Calculated properties

K4Mg2OsTaO6F6 [P4/nmm] by r2SCAN+rVV10 → D$_{calc}$ 5.30 g/cm3, energy relative to the most stable decomposition products 12 meV/atom, cohesive energy per atom 5.26 eV atom⁻¹, DOS(E$_{F}$) 0.00 per eV per atom